Simulation summary

NiSi2Ti (P4/nmm) by PET-OMat-S (machine-learned potential) => polycrystalline shear modulus in the Voigt-Reuss-Hill approximation 93.55 GPa, isotropic Young's modulus in the Voigt–Reuss–Hill (VRH) scheme 228.4 GPa, elastic constant C11 241.4 GPa, elastic constant C12 116.1 GPa, elastic constant C13 79.17 GPa, elastic constant C33 205.5 GPa
LiCu2VS4 (P-42m) by PET-OMat-S (machine-learned potential) => polycrystalline shear modulus in the Voigt-Reuss-Hill approximation 10.69 GPa, isotropic Young's modulus in the Voigt–Reuss–Hill (VRH) scheme 28.21 GPa, elastic constant C11 84.68 GPa, elastic constant C12 11.30 GPa, elastic constant C13 5.58 GPa, elastic constant C33 37.69 GPa
Al2IrPt (Cmme) by PET-OMAD-S (machine-learned potential) => polycrystalline shear modulus in the Voigt-Reuss-Hill approximation 83.87 GPa, isotropic Young's modulus in the Voigt–Reuss–Hill (VRH) scheme 220.6 GPa, highest Γ-point phonon frequency of the simulation cell 423.3 cm-1, VRH Poisson's ratio 0.315, longitudinal sound velocity vl (polycrystalline) 4.897 km/s, vt (polycrystal) 2.545 km/s
Cs2Zn2AsSb (P-6m2) by PET-OMat-S (machine-learned potential) => polycrystalline shear modulus in the Voigt-Reuss-Hill approximation 17.43 GPa, isotropic Young's modulus in the Voigt–Reuss–Hill (VRH) scheme 42.19 GPa, elastic constant C11 68.47 GPa, elastic constant C12 14.79 GPa, elastic constant C13 7.53 GPa, elastic constant C33 35.33 GPa
Al3As3Bi2In2 (Imm2) by PET-OMat-S (machine-learned potential) => polycrystalline shear modulus in the Voigt-Reuss-Hill approximation 22.56 GPa, isotropic Young's modulus in the Voigt–Reuss–Hill (VRH) scheme 58.29 GPa, VRH Poisson's ratio 0.292, longitudinal sound velocity vl (polycrystalline) 3.788 km/s, vt (polycrystal) 2.053 km/s, Debye temperature from elastic constants 220.5 K
AsBr2Pb4Sb (P2/m) by DFT (PBEsol) => polycrystalline shear modulus in the Voigt-Reuss-Hill approximation 18.96 GPa, isotropic Young's modulus in the Voigt–Reuss–Hill (VRH) scheme 49.04 GPa, VRH Poisson's ratio 0.293, longitudinal sound velocity vl (polycrystalline) 2.860 km/s, vt (polycrystal) 1.548 km/s, Debye temperature from elastic constants 163.6 K
Cs2FO3Sb (I4mm) by SevenNet-0 (machine-learned potential) => polycrystalline shear modulus in the Voigt-Reuss-Hill approximation 18.77 GPa, isotropic Young's modulus in the Voigt–Reuss–Hill (VRH) scheme 44.55 GPa, elastic constant C11 104.4 GPa, elastic constant C12 24.16 GPa, elastic constant C13 13.78 GPa, elastic constant C33 11.50 GPa
MoRuRhSi (I4/mmm) by PET-OMat-S (machine-learned potential) => polycrystalline shear modulus in the Voigt-Reuss-Hill approximation 137.4 GPa, isotropic Young's modulus in the Voigt–Reuss–Hill (VRH) scheme 348.7 GPa, highest Γ-point phonon frequency of the simulation cell 364.9 cm-1, VRH Poisson's ratio 0.269, longitudinal sound velocity vl (polycrystalline) 6.610 km/s, vt (polycrystal) 3.718 km/s
Al3As2BP2 (Pmm2) by GFN1-xTB (tight binding) => polycrystalline shear modulus in the Voigt-Reuss-Hill approximation 32.92 GPa, isotropic Young's modulus in the Voigt–Reuss–Hill (VRH) scheme 87.23 GPa, VRH Poisson's ratio 0.325, empirically estimated Vickers hardness 4.970 GPa, longitudinal sound velocity vl (polycrystalline) 6.207 km/s, vt (polycrystal) 3.159 km/s
TaNbCr4 (F-43m) by MACE-MPA-0 (machine-learned potential) => polycrystalline shear modulus in the Voigt-Reuss-Hill approximation 72.88 GPa, isotropic Young's modulus in the Voigt–Reuss–Hill (VRH) scheme 196.0 GPa, elastic constant C11 296.8 GPa, elastic constant C12 167.2 GPa, elastic constant C44 78.81 GPa, VRH Poisson's ratio 0.345
Br4CsInRb2 (P2/m) by PET-MAD-S 1.6 (machine-learned potential) => polycrystalline shear modulus in the Voigt-Reuss-Hill approximation 6.65 GPa, isotropic Young's modulus in the Voigt–Reuss–Hill (VRH) scheme 17.20 GPa, VRH Poisson's ratio 0.293, longitudinal sound velocity vl (polycrystalline) 2.496 km/s, vt (polycrystal) 1.350 km/s, Debye temperature from elastic constants 129.0 K
scheelite-type potassium pertechnetate by PET-OMAD-S (machine-learned potential) => polycrystalline shear modulus in the Voigt-Reuss-Hill approximation 10.68 GPa, isotropic Young's modulus in the Voigt–Reuss–Hill (VRH) scheme 27.59 GPa, elastic constant C11 33.38 GPa, elastic constant C12 15.91 GPa, elastic constant C13 16.20 GPa, elastic constant C33 34.93 GPa
Al2KNbO6 (R3) by MACE-MPA-0 (machine-learned potential) => polycrystalline shear modulus in the Voigt-Reuss-Hill approximation 52.49 GPa, isotropic Young's modulus in the Voigt–Reuss–Hill (VRH) scheme 137.2 GPa, elastic constant C11 261.5 GPa, elastic constant C12 120.3 GPa, elastic constant C13 27.69 GPa, elastic constant C33 215.4 GPa
AgInSr (Imm2) by PET-OMAD-S (machine-learned potential) => polycrystalline shear modulus in the Voigt-Reuss-Hill approximation 18.00 GPa, isotropic Young's modulus in the Voigt–Reuss–Hill (VRH) scheme 47.25 GPa, VRH Poisson's ratio 0.312, longitudinal sound velocity vl (polycrystalline) 3.199 km/s, vt (polycrystal) 1.670 km/s, Debye temperature from elastic constants 186.3 K
CaO3Pd (Cmcm) by PET-OMAD-S (machine-learned potential) => polycrystalline shear modulus in the Voigt-Reuss-Hill approximation 77.82 GPa, isotropic Young's modulus in the Voigt–Reuss–Hill (VRH) scheme 199.6 GPa, VRH Poisson's ratio 0.282, longitudinal sound velocity vl (polycrystalline) 6.629 km/s, vt (polycrystal) 3.651 km/s, Debye temperature from elastic constants 543.7 K
AlAu2Cd (P4/mmm) by PET-OMat-S (machine-learned potential) => polycrystalline shear modulus in the Voigt-Reuss-Hill approximation 13.56 GPa, isotropic Young's modulus in the Voigt–Reuss–Hill (VRH) scheme 38.80 GPa, elastic constant C11 101.9 GPa, elastic constant C12 93.19 GPa, elastic constant C13 84.89 GPa, elastic constant C33 113.5 GPa
CNb2Sb MAX phase by SevenNet-l3i5 (machine-learned potential) => polycrystalline shear modulus in the Voigt-Reuss-Hill approximation 42.36 GPa, isotropic Young's modulus in the Voigt–Reuss–Hill (VRH) scheme 116.6 GPa, elastic constant C11 207.2 GPa, elastic constant C12 125.0 GPa, elastic constant C13 132.6 GPa, elastic constant C33 214.2 GPa
Ge2La2TiZr (Immm) by PET-OMat-S (machine-learned potential) => polycrystalline shear modulus in the Voigt-Reuss-Hill approximation 21.42 GPa, isotropic Young's modulus in the Voigt–Reuss–Hill (VRH) scheme 57.13 GPa, VRH Poisson's ratio 0.334, longitudinal sound velocity vl (polycrystalline) 3.681 km/s, vt (polycrystal) 1.838 km/s, Debye temperature from elastic constants 211.3 K
In3Ga2N5 (I-4m2) by PET-OMAD-S (machine-learned potential) => polycrystalline shear modulus in the Voigt-Reuss-Hill approximation 64.50 GPa, isotropic Young's modulus in the Voigt–Reuss–Hill (VRH) scheme 168.8 GPa, elastic constant C11 252.2 GPa, elastic constant C12 63.73 GPa, elastic constant C13 123.4 GPa, elastic constant C33 200.6 GPa
LiSbSr (P4/nmm) by PET-MAD-S 1.6 (machine-learned potential) => polycrystalline shear modulus in the Voigt-Reuss-Hill approximation 27.56 GPa, isotropic Young's modulus in the Voigt–Reuss–Hill (VRH) scheme 65.62 GPa, elastic constant C11 74.85 GPa, elastic constant C12 15.56 GPa, elastic constant C13 23.47 GPa, elastic constant C33 47.47 GPa
Cd3PbS4 (Pm-3m) by MACE-MPA-0 (machine-learned potential) => polycrystalline shear modulus in the Voigt-Reuss-Hill approximation 29.02 GPa, isotropic Young's modulus in the Voigt–Reuss–Hill (VRH) scheme 75.30 GPa, highest Γ-point phonon frequency of the simulation cell 211.7 cm-1, VRH Poisson's ratio 0.297, longitudinal sound velocity vl (polycrystalline) 4.011 km/s, vt (polycrystal) 2.154 km/s
Ba6SnS8 (Fm-3m) by PET-MAD-S 1.6 (machine-learned potential) => polycrystalline shear modulus in the Voigt-Reuss-Hill approximation 23.95 GPa, isotropic Young's modulus in the Voigt–Reuss–Hill (VRH) scheme 60.42 GPa, elastic constant C11 87.79 GPa, elastic constant C12 19.38 GPa, elastic constant C44 18.80 GPa, VRH Poisson's ratio 0.261
CaH6LaNa (P3) by DFT (PBEsol) => polycrystalline shear modulus in the Voigt-Reuss-Hill approximation 29.37 GPa, isotropic Young's modulus in the Voigt–Reuss–Hill (VRH) scheme 71.52 GPa, elastic constant C11 64.74 GPa, elastic constant C12 18.05 GPa, elastic constant C13 29.63 GPa
O4PtRu (Cmmm) by SevenNet-0 (machine-learned potential) => polycrystalline shear modulus in the Voigt-Reuss-Hill approximation 57.71 GPa, isotropic Young's modulus in the Voigt–Reuss–Hill (VRH) scheme 161.0 GPa, VRH Poisson's ratio 0.395, longitudinal sound velocity vl (polycrystalline) 6.085 km/s, vt (polycrystal) 2.533 km/s, Debye temperature from elastic constants 382.6 K
Hg6S5Se (C222) by PET-OMat-S+D3(BJ) (machine-learned potential) => polycrystalline shear modulus in the Voigt-Reuss-Hill approximation 16.14 GPa, isotropic Young's modulus in the Voigt–Reuss–Hill (VRH) scheme 44.03 GPa, VRH Poisson's ratio 0.364, longitudinal sound velocity vl (polycrystalline) 3.163 km/s, vt (polycrystal) 1.464 km/s, Debye temperature from elastic constants 164.7 K
scandium(III) telluride (Sc2Te3) (R-3c) by DFT (PBEsol) => polycrystalline shear modulus in the Voigt-Reuss-Hill approximation 24.60 GPa, isotropic Young's modulus in the Voigt–Reuss–Hill (VRH) scheme 63.75 GPa, elastic constant C11 76.52 GPa, elastic constant C12 33.00 GPa, elastic constant C13 41.25 GPa, elastic constant C33 87.36 GPa
titanium(IV) nitride (Ti3N4) (R-3m) by DFT (PBEsol) => polycrystalline shear modulus in the Voigt-Reuss-Hill approximation 70.94 GPa, isotropic Young's modulus in the Voigt–Reuss–Hill (VRH) scheme 193.3 GPa, elastic constant C11 401.6 GPa, elastic constant C12 210.4 GPa, elastic constant C13 151.4 GPa, elastic constant C33 315.6 GPa
PZn7 (Fm-3m) by PET-MAD-S 1.6 (machine-learned potential) => polycrystalline shear modulus in the Voigt-Reuss-Hill approximation 14.84 GPa, isotropic Young's modulus in the Voigt–Reuss–Hill (VRH) scheme 41.92 GPa, elastic constant C11 146.4 GPa, elastic constant C12 46.33 GPa, elastic constant C44 4.45 GPa, VRH Poisson's ratio 0.412
C2KS2 (I4/mmm) by PET-MAD-S 1.6 (machine-learned potential) => polycrystalline shear modulus in the Voigt-Reuss-Hill approximation 8.16 GPa, isotropic Young's modulus in the Voigt–Reuss–Hill (VRH) scheme 20.27 GPa, VRH Poisson's ratio 0.241, longitudinal sound velocity vl (polycrystalline) 3.681 km/s, vt (polycrystal) 2.149 km/s, Debye temperature from elastic constants 246.3 K
InIrS (Pmn2_1) by PET-OMat-S (machine-learned potential) => polycrystalline shear modulus in the Voigt-Reuss-Hill approximation 51.53 GPa, isotropic Young's modulus in the Voigt–Reuss–Hill (VRH) scheme 131.9 GPa, VRH Poisson's ratio 0.280, longitudinal sound velocity vl (polycrystalline) 4.136 km/s, vt (polycrystal) 2.286 km/s, Debye temperature from elastic constants 284.0 K
AuCoTa (P6_3/mmc) by MACE-MPA-0 (machine-learned potential) => polycrystalline shear modulus in the Voigt-Reuss-Hill approximation 63.52 GPa, isotropic Young's modulus in the Voigt–Reuss–Hill (VRH) scheme 174.4 GPa, elastic constant C11 314.2 GPa, elastic constant C12 207.2 GPa, elastic constant C13 163.6 GPa, elastic constant C33 364.8 GPa
Ga2MgO3Se (P1) by DFT (PBEsol) => polycrystalline shear modulus in the Voigt-Reuss-Hill approximation 31.77 GPa, isotropic Young's modulus in the Voigt–Reuss–Hill (VRH) scheme 83.71 GPa, VRH Poisson's ratio 0.317, longitudinal sound velocity vl (polycrystalline) 5.141 km/s, vt (polycrystal) 2.660 km/s